W(110) (clean surface), reaction [C5H14NSi]* + HfCp(OMe)3 → OMe* + [C5H14NSi]Hf(C5H5)(OMe)2* (HfCp(OMe)3 = (cyclopentadienyl)trimethoxohafnium) at a full inhibitor layer of (dimethylamino)trimethylsilane (bound by SiMe3(NMe2) → SiC5H14N* + ½ H2; 2.0 per nm²), A = 1.48 nm² per cell by r2SCAN+rVV10 (remark: not checked against measurements) => ΔE‡ relative to the separated reactants 1.69 eV, activation barrier from the adsorbed state 2.39 eV, ΔE_r for forming the adsorbed products from the non-interacting reactants 0.66 eV
methylated amorphous SiO2 (a model of SiOCH), with 2.8 Si-CH3 and 1.4 OH per nm², reaction O-H* + RuCpEt(CO)2 → O-Ru(C5H5)(CO)2* + C2H6 (RuCpEt(CO)2 = dicarbonyl(cyclopentadienyl)(ethyl)ruthenium) at a full inhibitor layer of acetic acid (bound by AcOH + OH* → C2H3O2* + H2O; 0.7 per nm²), 1.45 nm² cell by rev-vdW-DF2//r2SCAN+rVV10 (remark: not checked against measurements; one patch of a glass that a learned potential made; the slab may have a lower form) => ΔE‡ relative to the separated reactants 1.73 eV, activation barrier from the adsorbed state 2.26 eV, shift of the transition-state energy by the inhibitor, inhibited less uninhibited surface, each at its best site 0.89 eV, ΔE_r for forming the adsorbed products from the non-interacting reactants -0.02 eV, reaction energy from the separated reactants to the separated products 0.21 eV
a-Al2O3 with a surface OH coverage of 7.2 per nm², reaction InMe3 → InC2H6* + CH3* (InMe3 = trimethylindium), A = 1.11 nm² per cell by rev-vdW-DF2//r2SCAN+rVV10 (remark: r2SCAN+rVV10 missed its lab check on barriers; one patch of a glass that a learned potential made; the slab has a lower form) => ΔE‡ relative to the separated reactants -0.71 eV
Cu(111) (clean surface), reaction [C11H19O2]* + HfCp(NMe2)3 → NMe2* + [C11H19O2]Hf(C5H5)(NMe2)2* (HfCp(NMe2)3 = (cyclopentadienyl)tris(dimethylamido)hafnium) at a full inhibitor layer of 2,2,6,6-tetramethyl-3,5-heptanedione (enol) (bound by Hthd → C11H19O2* + ½ H2; 1.3 per nm²), A = 1.48 nm² per cell by rev-vdW-DF2//r2SCAN+rVV10 (remark: not checked against measurements; from a constrained structure, not a true saddle; the top may be a constrained point on the way into the layer) => ΔE‡ relative to the separated reactants 0.89 eV, activation barrier from the adsorbed state 1.67 eV
amorphous Si3N4 with 4.3×10¹⁴ cm⁻² NH2 and 4.3×10¹⁴ cm⁻² NH, reaction N-H* + Ru(cymene)(chd) → N-Ru(cymene)(chd·H)* (Ru(cymene)(chd) = (1,3-cyclohexadiene)(p-cymene)ruthenium) at a full inhibitor layer of acetic acid (bound by AcOH + NH2* → C2H3O2* + NH3; 4.3 per nm²), A = 1.16 nm² per cell by optB88-vdW//r2SCAN+rVV10 (remark: not checked against measurements; a spectator ligand has slipped on or left its metal; its edge-sharing tetrahedra may be unusually reactive; one patch of a glass that a learned potential made; the slab has a lower form) => ΔE‡ relative to the separated reactants 1.67 eV, activation barrier from the adsorbed state 2.90 eV, shift of the transition-state energy by the inhibitor, inhibited less uninhibited surface, each at its best site 1.38 eV, ΔE_r for forming the adsorbed products from the non-interacting reactants 0.72 eV
Mo(110) (clean surface), reaction [C4H10O3P]* + Ru(tmm)(CO)3 → [C4H10O3P]Ru(tmm)(CO)2* + CO (Ru(tmm)(CO)3 = tricarbonyl(trimethylenemethane)ruthenium) at a full inhibitor layer of butylphosphonic acid (bound by BuPO3H2 → PC4H10O3* + ½ H2; 5.9 per nm²), A = 1.54 nm² per cell by r2SCAN+rVV10 (remark: not checked against measurements; from a constrained structure, not a true saddle) => ΔE‡ relative to the separated reactants 7.31 eV, activation barrier from the adsorbed state 7.68 eV
a-SiC:H (42 at.% H, Si40C44H60), reaction Si-C + H2 → Si-H + H-C of one molecule with one Si-C bond, at one 1.97 Å bond picked for a low transition state, with the attacked Si bonded to 3 C and 1 Si, and the leaving C to 2 H and 2 Si at angles of 103°, 110° and 130° to the bond by rev-vdW-DF2 on r2SCAN+rVV10 geometries (remark: barely checked against measurements; the glass is a bond-switching model; other bonds change too; probably about 0.2 eV too low, to judge by coupled cluster on molecules) => transition-state energy relative to the gas-phase molecule and pristine glass 2.00 eV, activation energy relative to the molecule's lowest-energy state next to the bond 1.21 eV
Ru(0001) (clean surface), reaction RuO4 → RuO3* + O* at a full inhibitor layer of butylphosphonic acid (bound by BuPO3H2 → PC4H10O3* + ½ H2; 5.7 per nm²), less one molecule per cell,, A = 1.57 nm² per cell by r2SCAN+rVV10 (remark: not checked against measurements; other bonds change too; the reference layer relaxed to a lower form; the top may be a constrained point on the way into the layer) => ΔE‡ relative to the separated reactants -1.41 eV, shift of the transition-state energy by the inhibitor, inhibited less uninhibited surface, each at its best site 3.86 eV